WS2 (P63/mmc), 2H polytype, in tension along [10-10], other stresses relaxed by r2SCAN+rVV10 → min. W-S distance at max. stress (neighbors defined at zero strain) 2.39 Å, d_max(W–S) at peak stress over pairs that are neighbors at zero strain 2.74 Å